InCl3 adsorbate on a bare m-ZrO2(-111) slab (0.75 intact molecules per nm²) was studied in r2SCAN+rVV10, where its closest bonding distance of adsorbate Cl to surface Zr equals 2.75 Å, its closest bonding distance of adsorbate In to surface O equals 2.04 Å and its largest Δr(In–Cl) upon adsorption equals 0.167 Å.